Relaxed structures from a DFT study of the reaction PHC(CH3)3* → PC(CH3)3* + H* (decomposition of an adsorbed fragment; the group's H moves to a surface Ge atom that is three or more bonds from its site, and its P atom bonds to a surface Ge atom that is two bonds from its site) at the two atoms of one dimer (Ge-PHC(CH3)3 and Ge-H) on otherwise clean Si(001)-2×1, with its top layer of Ge

They can include metastable forms and reference structures, such as a clean host or a free molecule. Learned potentials proposed many of the starting structures, and made any amorphous part.

A slab (C4Ge16H43PSi96), relaxed in r2SCAN+rVV10 with the first 64 atoms held:
160
Lattice="15.3748 0 0 0 15.3748 0 0 0 27.5" pbc="T T F"
H 1.922 0.789 6
H 5.766 0.789 6
H 9.609 0.789 6
H 13.453 0.789 6
H 1.922 3.055 6
H 5.766 3.055 6
H 9.609 3.055 6
H 13.453 3.055 6
H 1.922 4.633 6
H 5.766 4.633 6
H 9.609 4.633 6
H 13.453 4.633 6
H 1.922 6.899 6
H 5.766 6.899 6
H 9.609 6.899 6
H 13.453 6.899 6
H 1.922 8.476 6
H 5.766 8.476 6
H 9.609 8.476 6
H 13.453 8.476 6
H 1.922 10.742 6
H 5.766 10.742 6
H 9.609 10.742 6
H 13.453 10.742 6
H 1.922 12.32 6
H 5.766 12.32 6
H 9.609 12.32 6
H 13.453 12.32 6
H 1.922 14.586 6
H 5.766 14.586 6
H 9.609 14.586 6
H 13.453 14.586 6
Si 1.922 1.922 6.968
Si 5.766 1.922 6.968
Si 9.609 1.922 6.968
Si 13.453 1.922 6.968
Si 1.922 5.766 6.968
Si 5.766 5.766 6.968
Si 9.609 5.766 6.968
Si 13.453 5.766 6.968
Si 1.922 9.609 6.968
Si 5.766 9.609 6.968
Si 9.609 9.609 6.968
Si 13.453 9.609 6.968
Si 1.922 13.453 6.968
Si 5.766 13.453 6.968
Si 9.609 13.453 6.968
Si 13.453 13.453 6.968
Si 0 1.922 8.327
Si 3.844 1.922 8.327
Si 7.687 1.922 8.327
Si 11.531 1.922 8.327
Si 0 5.766 8.327
Si 3.844 5.766 8.327
Si 7.687 5.766 8.327
Si 11.531 5.766 8.327
Si 0 9.609 8.327
Si 3.844 9.609 8.327
Si 7.687 9.609 8.327
Si 11.531 9.609 8.327
Si 0 13.453 8.327
Si 3.844 13.453 8.327
Si 7.687 13.453 8.327
Si 11.531 13.453 8.327
Si 15.321 0.002 9.683
Si 3.899 3.848 9.695
Si 7.671 3.844 9.692
Si 15.353 3.844 9.689
Si 11.557 3.85 9.705
Si 3.859 7.68 9.679
Si 7.646 7.683 9.678
Si 11.566 7.671 9.666
Si 15.331 7.682 9.678
Si 3.891 11.539 9.678
Si 7.67 11.536 9.673
Si 11.592 11.545 9.666
Si 15.362 11.536 9.676
Si 3.868 15.371 9.698
Si 7.637 15.373 9.697
Si 11.521 15.369 9.699
Si 9.612 7.645 10.925
Si 9.641 11.563 10.922
Si 1.897 0.007 10.962
Si 1.941 3.848 10.967
Si 9.602 3.857 11.011
Si 1.902 7.685 10.957
Si 1.941 11.543 10.953
Si 9.566 15.345 11.013
Si 13.42 0.007 11.113
Si 5.799 3.85 11.144
Si 13.465 3.846 11.129
Si 5.747 7.672 11.105
Si 13.441 7.672 11.108
Si 13.48 11.538 11.104
Si 5.784 11.553 11.106
Si 5.755 15.363 11.154
Si 9.709 9.605 12.135
Si 1.919 1.926 12.303
Si 9.596 1.912 12.326
Si 1.916 5.771 12.304
Si 1.925 9.618 12.274
Si 1.909 13.461 12.296
Si 9.595 5.789 12.361
Si 5.754 9.61 12.448
Si 9.534 13.409 12.362
Si 5.768 1.924 12.539
Si 13.443 1.92 12.524
Si 13.433 5.762 12.53
Si 13.488 9.608 12.474
Si 13.45 13.459 12.5
Si 5.773 5.782 12.554
Si 5.789 13.436 12.573
Si 7.858 9.611 13.488
Si 11.475 9.604 13.68
Si 0.069 1.8 13.795
Si 7.759 1.791 13.831
Si 11.45 2.048 13.818
Si 3.765 2.058 13.803
Si 3.762 5.646 13.8
Si 11.429 5.683 13.812
Si 0.063 5.903 13.795
Si 0.085 9.48 13.771
Si 3.767 9.75 13.752
Si 3.756 13.332 13.785
Si 11.444 13.403 13.764
Si 0.06 13.596 13.79
Si 7.743 5.879 13.917
Si 7.756 13.456 13.949
Ge 2.901 0.006 14.607
Ge 10.536 0.027 14.649
Ge 0.927 3.854 14.607
Ge 2.908 7.706 14.593
Ge 0.916 11.539 14.579
Ge 8.675 3.82 14.679
Ge 10.939 7.695 14.978
Ge 10.83 11.467 15.009
Ge 8.468 7.938 15.061
Ge 8.336 11.308 15.072
Ge 0.518 0.007 15.408
Ge 3.309 3.853 15.412
Ge 11.059 3.861 15.413
Ge 0.526 7.702 15.403
Ge 3.289 11.532 15.375
Ge 8.171 15.358 15.451
H 5.479 9.489 15.813
H 11.486 7.78 16.411
H 5.754 7.856 16.436
H 11.437 11.449 16.419
C 5.536 8.889 16.722
P 8.294 9.59 16.853
H 4.55 8.918 17.202
H 5.989 11.503 17.346
C 6.602 9.436 17.662
C 6.207 10.823 18.172
H 7.141 7.494 18.501
C 6.796 8.473 18.84
H 5.306 10.742 18.787
H 6.996 11.267 18.784
H 5.84 8.331 19.353
H 7.519 8.86 19.559

A slab (C4Ge16H43PSi96), relaxed in r2SCAN+rVV10 with the first 64 atoms held:
160
Lattice="15.3748 0 0 0 15.3748 0 0 0 27.5" pbc="T T F"
H 1.922 0.789 6
H 5.766 0.789 6
H 9.609 0.789 6
H 13.453 0.789 6
H 1.922 3.055 6
H 5.766 3.055 6
H 9.609 3.055 6
H 13.453 3.055 6
H 1.922 4.633 6
H 5.766 4.633 6
H 9.609 4.633 6
H 13.453 4.633 6
H 1.922 6.899 6
H 5.766 6.899 6
H 9.609 6.899 6
H 13.453 6.899 6
H 1.922 8.476 6
H 5.766 8.476 6
H 9.609 8.476 6
H 13.453 8.476 6
H 1.922 10.742 6
H 5.766 10.742 6
H 9.609 10.742 6
H 13.453 10.742 6
H 1.922 12.32 6
H 5.766 12.32 6
H 9.609 12.32 6
H 13.453 12.32 6
H 1.922 14.586 6
H 5.766 14.586 6
H 9.609 14.586 6
H 13.453 14.586 6
Si 1.922 1.922 6.968
Si 5.766 1.922 6.968
Si 9.609 1.922 6.968
Si 13.453 1.922 6.968
Si 1.922 5.766 6.968
Si 5.766 5.766 6.968
Si 9.609 5.766 6.968
Si 13.453 5.766 6.968
Si 1.922 9.609 6.968
Si 5.766 9.609 6.968
Si 9.609 9.609 6.968
Si 13.453 9.609 6.968
Si 1.922 13.453 6.968
Si 5.766 13.453 6.968
Si 9.609 13.453 6.968
Si 13.453 13.453 6.968
Si 0 1.922 8.327
Si 3.844 1.922 8.327
Si 7.687 1.922 8.327
Si 11.531 1.922 8.327
Si 0 5.766 8.327
Si 3.844 5.766 8.327
Si 7.687 5.766 8.327
Si 11.531 5.766 8.327
Si 0 9.609 8.327
Si 3.844 9.609 8.327
Si 7.687 9.609 8.327
Si 11.531 9.609 8.327
Si 0 13.453 8.327
Si 3.844 13.453 8.327
Si 7.687 13.453 8.327
Si 11.531 13.453 8.327
Si 15.319 0 9.687
Si 3.892 3.847 9.692
Si 7.669 3.844 9.691
Si 15.344 3.845 9.692
Si 11.555 3.851 9.706
Si 3.853 7.68 9.676
Si 7.646 7.684 9.676
Si 11.573 7.67 9.663
Si 15.334 7.684 9.684
Si 3.887 11.54 9.672
Si 7.673 11.536 9.672
Si 11.602 11.547 9.663
Si 15.369 11.533 9.684
Si 3.864 15.372 9.696
Si 7.637 15.373 9.696
Si 11.523 15.369 9.701
Si 9.619 7.645 10.917
Si 9.652 11.57 10.911
Si 1.896 0.001 10.965
Si 1.934 3.845 10.964
Si 9.6 3.862 11.012
Si 1.905 7.69 10.969
Si 1.951 11.533 10.967
Si 9.567 15.351 11.013
Si 13.418 0.004 11.123
Si 5.792 3.847 11.135
Si 13.456 3.851 11.139
Si 5.74 7.672 11.094
Si 13.443 7.673 11.116
Si 13.483 11.535 11.113
Si 5.777 11.555 11.093
Si 5.751 15.365 11.147
Si 9.746 9.609 12.114
Si 1.913 1.924 12.301
Si 9.591 1.919 12.329
Si 1.907 5.766 12.302
Si 1.962 9.613 12.308
Si 1.914 13.455 12.304
Si 9.584 5.795 12.359
Si 5.755 9.613 12.426
Si 9.535 13.413 12.354
Si 5.761 1.924 12.533
Si 13.436 1.921 12.531
Si 5.757 5.778 12.534
Si 13.417 5.77 12.548
Si 13.503 9.606 12.489
Si 13.451 13.452 12.516
Si 5.778 13.438 12.555
Si 7.871 9.625 13.406
Si 11.479 9.603 13.693
Si 0.065 1.796 13.796
Si 7.749 1.8 13.828
Si 3.758 2.053 13.797
Si 11.441 2.054 13.825
Si 3.755 5.637 13.791
Si 11.401 5.697 13.835
Si 0.059 5.901 13.798
Si 0.105 9.483 13.786
Si 3.821 9.741 13.804
Si 3.763 13.322 13.795
Si 11.433 13.403 13.774
Si 0.068 13.581 13.802
Si 7.716 5.899 13.89
Si 7.744 13.453 13.918
Ge 10.524 0.032 14.649
Ge 0.924 3.85 14.606
Ge 2.93 7.699 14.604
Ge 0.949 11.534 14.606
Ge 2.903 15.373 14.607
Ge 8.647 3.84 14.676
Ge 10.887 7.716 15.009
Ge 8.391 7.964 15.027
Ge 8.309 11.319 15.016
Ge 10.818 11.461 15.023
Ge 0.52 0.003 15.409
Ge 3.307 3.847 15.409
Ge 11.03 3.865 15.422
Ge 0.544 7.696 15.406
Ge 3.337 11.53 15.413
Ge 8.158 15.351 15.434
H 11.446 7.793 16.439
P 7.259 9.612 16.351
H 11.444 11.449 16.425
H 9.903 9.168 17.826
H 9.545 10.891 17.989
H 8.041 7.45 18.241
C 7.798 9.614 18.155
C 9.282 9.896 18.351
H 7.161 11.685 18.407
H 6.385 7.996 18.558
C 7.44 8.233 18.709
H 5.89 10.501 18.742
C 6.959 10.7 18.835
H 9.531 9.849 19.416
H 7.641 8.211 19.785
H 7.21 10.742 19.9
